Calculated properties

According to LDA, TaHfInC (tantalum hafnium indium carbide) (space group P-3m1) has a formation energy from the elements of -0.63 eV per atom.